## PrMgGa [P6̄2m, no. 189]
DFT (r2SCAN) results
formation energy: -0.56 eV per atom

## Ba₂OTe [P4/nmm, no. 129]
an optimally tuned hybrid (PBE-based) results
tuned SR EXX fraction: 41.3 %
⟨r²⟩ − ⟨r⟩² of the Wannier function used for tuning: 3.46 Å²

## ZnAlPS [Pmn2₁, no. 31]
DFT (r2SCAN) results
volume: 20.0 A^3/atom

## Mg₄MnTe₅ [I4̄, no. 82]
r²SCAN+rVV10, with HSE06's ε∞ results
wavenumber of the highest vibrational mode at the Brillouin zone center with TO–LO splitting: 286 cm-1

## BaGe₃O₄ [P6̄2c, no. 190], temperature: 300
Boltzmann equation in the hybrid HSE06 results
mean phonon thermal conductivity at room temperature from Boltzmann transport with the HSE06 hybrid functional: 5.74 W m⁻¹ K⁻¹
HSE06 Boltzmann-transport lattice thermal conductivity κ_l along the poorest-conducting direction at room temperature: 2.44 W m⁻¹ K⁻¹
κ_L anisotropy (max/min) at room temperature from the HSE06 phonon BTE: 5.06
mode-averaged relative phonon linewidth ⟨Γ/ω⟩ (HSE06 + BTE, 300 K): 2.57 %
HSE06 BTE fraction of phonon thermal conductivity arising from intermode tunneling at room temperature: 4.81 %

## ZrW₂O₈ (zirconium tungstate) [C2/c, no. 15]
DFT (r2SCAN) results
electron effective mass for density of states calculations: 4.29 m_e
hole density-of-states effective mass: 6.64 m_e
minimum energy separation to the next conduction band for states near the CBM: 0.00 eV
smallest principal value of the conduction-band effective mass tensor: 1.62 m_e
maximum directional electron effective mass: 3.64 m_e
splitting between the spin-up and spin-down conduction band minima: 0.00 eV

## BaCaSn [Pnma, no. 62], temperature: 900, bands: hse06, carriers: electrons, doping: 19
r²SCAN's bands fitted to HSE06's (with spin-orbit coupling) results
bandgap of the input band structure (HSE06 with SOC): 0.54 eV

## HfZrTi₂P₂ [Pmc2₁, no. 26]
DFT (r2SCAN) results
formation energy: -1.25 eV per atom

## YNiZn(202̄1) surface [P6̄2m, no. 189], spin-paired calculation
DFT (r2SCAN) results
surface energy γ: 1.33 J m-2

## Ti2SiAsTe2 [P-4m2]
r²SCAN+rVV10 results
formation energy: -0.72 eV per atom

## ZrCu₂Zn [Fm3̄m, no. 225]
r²SCAN with the coupling to phonons results
r2SCAN electronic specific heat coefficient γ, including any spin-orbit correction: 3.94 mJ/(mol K²)

## Sc₃RuSi₃ [Pnma, no. 62]
anisotropic Eliashberg theory in r²SCAN results
superconducting transition temperature from anisotropic Eliashberg theory in r2SCAN, including any correction for spin-orbit coupling: 1.3 K

## Ta6CN [P-31c], (0001) surface
DFT (r2SCAN) results
vacuum work function: 4.68 eV

## Ta3SiC [Cmcm]
DFT (r2SCAN) results
ratio of the two largest principal plasma energies (smaller/larger): 0.71
solar absorptivity of a planar surface: 43 %
visible light transmittance of a film 10 nm thick: 24 %
−ε′/ε″ (633 nm): 0.00
reflectance R at λ = 633 nm: 56 %
reflectance difference between polarizations at 633 nm: 6 points

## Ti₃Mn(310) surface [Fm3̄m, no. 225]
DFT (r2SCAN) results
surface energy γ: 1.97 J m-2

## Ba2BiNbO6 [R-3]
r²SCAN+rVV10 results
calculated density: 7.15 g/cm³
cohesive energy: 5.85 eV per atom

## Ca₃Mo₂O₇ [Cc, no. 9]
Boltzmann equation in r²SCAN+U results
coherence fraction κ_C/κ_L at room temperature (r2SCAN+U, BTE): 13.17 %
mean relative phonon linewidth at room temperature (BTE, r2SCAN+U): 1.86 %

## ScVO3 [Pnma]
harmonic phonons in HSE06 (with PBEsol+U's Born charges) results
⟨ω_ph⟩ (HSE06): 378 cm-1
vibrational zero-point energy (ZPE) with the HSE06 hybrid functional: 70.3 meV per atom
HSE06-calculated lowest vibrational frequency among modes that double the unit cell (negative for an unstable mode): 75 cm-1
HSE06 maximum phonon frequency ω_max: 753 cm-1
per-axis RMS thermal displacement of V atoms at 0 K from HSE06: 0.0362 Å
V mean force constant ⟨F⟩ from HSE06: 343 N/m

## KBa₄O₅(103) surface [Immm, no. 71]
r²SCAN+rVV10 results
surface energy γ: 0.55 J m-2

## scheelite-type YAsO4 [I41/a]
DFT (r2SCAN) results
ε_∞: 3.69
lowest optical phonon frequency ω_opt(Γ): 157 cm-1
wavenumber of the highest vibrational mode at the Brillouin zone center with TO–LO splitting: 892 cm-1
average polar-mode frequency ⟨ω⟩: 227 cm-1

## In₄SnS₄ [Pa3̄, no. 205]
hybrid DFT (HSE06) results
calculated direct gap E_g^dir: 2.09 eV

## NaP2 [C2/m]
phonons at Γ and the response to a field (r²SCAN) results
ε_s (AMSET input): 11.5
effective polar phonon frequency in energy units: 22 meV

## C15 HfW₂ [Fd3̄m, no. 227]
Eliashberg theory (on r²SCAN's linear response, with PBEsol's spin-orbit correction) results
r2SCAN electronic specific heat coefficient γ, including any spin-orbit correction: 3.08 mJ/(mol K²)
superconducting transition temperature from anisotropic Eliashberg theory in r2SCAN, including any correction for spin-orbit coupling: 0.0 K
r2SCAN electron-phonon coupling constant λ including any spin-orbit correction: 0.19
T_c (iso. Eliashberg, r2SCAN, incl. any SOC correction): 0.0 K
electron–phonon coupling constant times mean square phonon energy: 65.9 meV²
Allen-Dynes logarithmic average frequency ω_ln (r2SCAN, any SOC correction included): 17.4 meV

## GeAs₂S₆(101̄7) surface [R3, no. 146]
r²SCAN+rVV10 results
surface energy γ: 0.35 J m-2

## NbTe₅ [Cmcm, no. 63]
DFT (r2SCAN) results
bandwidth of hyperbolic dispersion: 0.02 eV
C*: 2
CIELAB lightness: 74
colour coordinate a*: -1
CIE b*: 1
minimum plasma frequency over polarization directions: 0.91 eV

## Ba₃Sc₂WO₉ [P3̄m1, no. 164]
r²SCANh results
remark: without LO-TO splitting
highest Γ-point phonon frequency: 832 cm-1

## Al4CO4 [Cmc21]
a fit to the RPA's screening (on r²SCAN's bands) results
screening parameter μ: 1.31 Å⁻¹

## HfTaAs(101) surface [Pnma, no. 62]
DFT (r2SCAN) results
surface energy γ: 1.97 J m-2

## Pt4Cu3Ge [I4/mmm], (116) surface
DFT (r2SCAN) results
vacuum work function: 5.03 eV

## NaPdF3 [Pnma]
hybrid DFT (HSE06) results
net spin moment: 0.00 μB per atom

## Fe2Pt [I4/mmm]
DFT (r2SCAN) results
net spin moment: 2.14 μB per atom

## ScGaO₃ [C2/m, no. 12]
r²SCANh results
formation energy: -3.01 eV per atom